crystal; case; functional; remark; ¹¹⁵In Fermi contact hyperfine coupling [MHz]; ¹¹⁵In hyperfine coupling tensor principal component (smallest in magnitude) [MHz]; ¹¹⁵In A-tensor principal value (middle by absolute value) [MHz]; A_max(¹¹⁵In) (hyperfine principal value of largest magnitude) [MHz]
low-density non-crystalline InGaZnO₄ (mass density 5.24 g/cm³); "In atom (neighbours O at 2.06, 2.12, 2.12, 2.13 and 2.21 Å; H at 2.14 Å; nearest metal Zn at 3.03 Å; 2.14 Å from the defect) at an O vacancy holding two H (charge +1; as two H on metals; the missing O was bonded to 2 In and 2 Zn; nearest metals In at 2.0 Å, In at 2.2 Å, Zn at 2.2 Å, Zn at 2.3 Å and Ga at 3.4 Å)"; LAK on r²SCAN geometries; "a learned potential made the glass; the isotropic part lacks core polarization; this form is never the stable one in HSE06"; -52.5; -50.8; -52.9; -53.8